Simulation summary

crystal  symmetry  system  theory  remark  result
TeSe₂  No. 166  Fe replacing Te  r2SCAN+rVV10 with HSE06 band edges  further charges may be stable  number of unpaired electrons in the +1 charge state 3; number of unpaired electrons in the -1 charge state 5
Sc₆MoO₁₂  No. 148  Mo-on-Sc antisite  r2SCAN with HSE06 band edges  further charges may be stable  number of unpaired electrons in the +3 charge state 0.00; number of unpaired electrons in the +2 charge state 1; number of unpaired electrons in the +1 charge state 2
Cu2CdGeTe4  I-42m  Sb on Ge's site  r2SCAN+rVV10 with HSE06 band edges  -  number of unpaired electrons in the +1 charge state 0.00; number of unpaired electrons in the 0 charge state 1
Mg(NH₃)₂Cl₂  No. 12  Al replacing Mg  r2SCAN+rVV10 with HSE06 band edges  The perfect crystal gains by a distortion that a defect or a carrier set off in another calculation, so it is probably unstable at 0 K, and these numbers are for the undistorted form  number of unpaired electrons in the +1 charge state 0.00; number of unpaired electrons in the 0 charge state 1; number of unpaired electrons in the -1 charge state 0.00
Ba₂Hf₃O₈  No. 12  O self-interstitial  r2SCAN with HSE06 band edges  further charges may be stable  number of unpaired electrons in the 0 charge state 0.00; number of unpaired electrons in the -1 charge state 1; number of unpaired electrons in the -2 charge state 0.00
Ba2MgB6O12  R-3  Cr on Mg's site  r2SCAN with HSE06 band edges  further charges may be stable  number of unpaired electrons in the +2 charge state 2; number of unpaired electrons in the +1 charge state 3; number of unpaired electrons in the 0 charge state 4; number of unpaired electrons in the -2 charge state 4; number of unpaired electrons in the -3 charge state 3
Ba₂PtZrO₆  No. 225  Nb replacing Zr  r2SCAN with HSE06 band edges  further charges may be stable  number of unpaired electrons in the +1 charge state 0.00; number of unpaired electrons in the 0 charge state 1
Pt2SnS6  C2/m  Pt vacancy  r2SCAN+rVV10 with HSE06 band edges  -  number of unpaired electrons in the +2 charge state 0.00; number of unpaired electrons in the +1 charge state 1; number of unpaired electrons in the 0 charge state 0.00; number of unpaired electrons in the -1 charge state 1; number of unpaired electrons in the -2 charge state 0.00
AgCuGa2O4  P-6m2  Ga vacancy  r2SCAN with HSE06 band edges  further charges may be stable  number of unpaired electrons in the -2 charge state 1; number of unpaired electrons in the -3 charge state 0.00
Ti₂Ni₂GaSb  No. 122  Ti vacancy  r2SCAN with HSE06 band edges  further charges may be stable  number of unpaired electrons in the 0 charge state 2; number of unpaired electrons in the -3 charge state 1
Sr₆CaZr(BO₃)₆  No. 148  O vacancy, site 18f at 0.01 0.26 0.19  r2SCAN with HSE06 band edges  -  number of unpaired electrons in the +2 charge state 0.00; number of unpaired electrons in the 0 charge state 0.00; number of unpaired electrons in the -1 charge state 1
CaSnO3  R-3  Sb on Sn's site  r2SCAN with HSE06 band edges  -  number of unpaired electrons in the +1 charge state 0.00; number of unpaired electrons in the 0 charge state 1; number of unpaired electrons in the -1 charge state 0.00
CdBeS₂  No. 33  Be vacancy  r2SCAN with HSE06 band edges  further charges may be stable  number of unpaired electrons in the +2 charge state 0.00; number of unpaired electrons in the 0 charge state 0.00; number of unpaired electrons in the -1 charge state 1; number of unpaired electrons in the -2 charge state 0.00
Ca₄P₆O₁₉  No. 2  S replacing O, site 2i at 0.18 0.97 0.44  r2SCAN with HSE06 band edges  -  number of unpaired electrons in the +2 charge state 0.00; number of unpaired electrons in the +1 charge state 1; number of unpaired electrons in the 0 charge state 0.00; number of unpaired electrons in the -2 charge state 0.00
CsNO2  P3121  Ca on Cs's site  r2SCAN with HSE06 band edges  -  number of unpaired electrons in the +1 charge state 0.00; number of unpaired electrons in the 0 charge state 1; number of unpaired electrons in the -1 charge state 0.00
AgSnO(AsO₄)  No. 15  Ag vacancy  r2SCAN with HSE06 band edges  further charges may be stable  number of unpaired electrons in the 0 charge state 1; number of unpaired electrons in the -1 charge state 0.00
layered hexagonal MgMoN₂  -  N-on-Mo antisite  r2SCAN with HSE06 band edges  -  number of unpaired electrons in the 0 charge state 1; number of unpaired electrons in the -1 charge state 0.00; number of unpaired electrons in the -2 charge state 1
YCuOSe  No. 129  H at an interstitial site  r2SCAN with HSE06 band edges  -  number of unpaired electrons in the +1 charge state 0.00; number of unpaired electrons in the 0 charge state 1; number of unpaired electrons in the -1 charge state 0.00
CuMg₂AlSe₄  No. 121  Cu vacancy  r2SCAN with HSE06 band edges  further charges may be stable  number of unpaired electrons in the 0 charge state 1; number of unpaired electrons in the -1 charge state 0.00
PtP₂S₆  No. 5  P vacancy  r2SCAN+rVV10 with HSE06 band edges  -  number of unpaired electrons in the 0 charge state 1; number of unpaired electrons in the -1 charge state 0.00
K₅AuP₂  No. 194  Ba replacing Au  r2SCAN+rVV10 with HSE06 band edges  further charges may be stable  number of unpaired electrons in the +1 charge state 0.00; number of unpaired electrons in the 0 charge state 1
La₂MoO₆  No. 142  La vacancy  r2SCAN with HSE06 band edges  -  number of unpaired electrons in the +3 charge state 2; number of unpaired electrons in the +2 charge state 1; number of unpaired electrons in the +1 charge state 0.00; number of unpaired electrons in the 0 charge state 1; number of unpaired electrons in the -1 charge state 0.00; number of unpaired electrons in the -3 charge state 0.00
ordered Mg₀.₅Zn₀.₅Se  No. 31  Mg vacancy  r2SCAN+rVV10 with HSE06 band edges  -  number of unpaired electrons in the +2 charge state 0.00; number of unpaired electrons in the -1 charge state 1; number of unpaired electrons in the -2 charge state 0.00
Au₃NbTe₄  No. 215  I replacing Te  r2SCAN+rVV10 with HSE06 band edges  -  number of unpaired electrons in the +1 charge state 0.00; number of unpaired electrons in the 0 charge state 1